DFT results

| compound | case | functional | remark | relative energy with respect to the wurtzite phase [meV per formula unit] |
|---|---|---|---|---|
| cubic zinc-blende Al₀.₇₅Sc₀.₂₅N with 4.17% of the cations substituted by Zn and 4.17% by Si | zero pressure, one Al₃₂Sc₁₂Si₂Zn₂N₄₈ SQS | DFT-PBEsol | not checked against measurements | 94.7 |
| cubic zinc-blende GaN with 4.17% of the cations substituted by Sr and 4.17% by Zr | zero pressure, one Ga₄₄Sr₂Zr₂N₄₈ SQS | DFT-PBEsol | not checked against measurements | 34.0 |
| layered hexagonal (held flat) ZnO with Se on 2.08% of the anion sites | stress-free, Zn48O47Se cell | DFT-PBEsol | not checked against measurements | 130.4 |
| layered hexagonal (held flat) GaN with Mg on 8.33% of the cation sites and Ge on 8.33% of the cation sites | stress-free, one quasi-random Ga40Mg4Ge4N48 cell | DFT-r2SCAN | not checked against measurements | 441.9 |
| zinc blende GaN with Be on 12.5% of the cation sites and Hf on 12.5% of the cation sites | stress-free, one quasi-random Ga36Be6Hf6N48 cell | HSE06 on r2SCAN+rVV10 geometries | not checked against measurements | 11.5 |
| layered hexagonal (held flat) ZnO with Na on 25% of the cation sites and Al on 25% of the cation sites | stress-free, one quasi-random Zn24Na12Al12O48 cell | HSE06 on r2SCAN+rVV10 geometries | not checked against measurements | 67.8 |
| rock salt AlN with Dy on 25% of the cation sites | stress-free, one quasi-random Al36Dy12N48 cell | DFT-PBEsol | the same calculation in r2SCAN+rVV10 missed its lab check | 282.2 |
| cubic zinc-blende ZnO with 4.17% of the cations substituted by Na and 4.17% by B | zero pressure, one Zn₄₄Na₂B₂O₄₈ SQS | DFT (LDA) | not checked against measurements | 19.2 |
| layered hexagonal ZnO with its layers held flat and S on 2.08% of the anion sites | fully relaxed Zn₄₈O₄₇S supercell | DFT-PBEsol | not checked against measurements | 128.0 |
| cubic (B1) Al₀.₇₅Sc₀.₂₅N with 4.17% cation-site Ca and 4.17% anion-site O substitution | zero pressure, one Al₃₄Sc₁₂Ca₂N₄₆O₂ SQS | DFT-r2SCAN | the same calculation in r2SCAN+rVV10 missed its lab check | 228.8 |
| cubic zinc-blende GaN with 12.5% of the cations substituted by Zn and 4.17% by W | zero pressure, one Ga₄₀Zn₆W₂N₄₈ SQS | DFT-r2SCAN | not checked against measurements | 4.8 |
| zinc blende Al0.67Sc0.33N with Ca on 8.33% of the cation sites and Si on 8.33% of the cation sites | stress-free, one quasi-random Al24Sc16Si4Ca4N48 cell | DFT-PBEsol | not checked against measurements | 84.6 |
| rock salt GaN with Be on 16.7% of the cation sites and Ti on 16.7% of the cation sites | stress-free, one quasi-random Ga32Be8Ti8N48 cell | HSE06 on r2SCAN+rVV10 geometries | the same calculation in r2SCAN+rVV10 missed its lab check | 656.6 |
| ZnO, layered hexagonal, buckling suppressed by constraint, Ga dopant on 12.5% and compensating V_cation on 6.25% of cation sites | zero pressure, one Zn₃₉Ga₆O₄₈ SQS | DFT-PBEsol | not checked against measurements | 76.5 |
| B1-phase GaN with Cr occupying 25% of cation sites | zero pressure, one Ga₃₆Cr₁₂N₄₈ SQS | DFT-PBEsol | the same calculation in r2SCAN+rVV10 missed its lab check; a structure has almost no gap, so the k-mesh may be too coarse; an electronic state is unsure | 420.4 |
| layered hexagonal Al₀.₇₅Sc₀.₂₅N with its layers held flat and As on 2.08% of the anion sites | zero pressure, one Al₃₆Sc₁₂N₄₇As SQS | DFT (LDA) | not checked against measurements | 118.5 |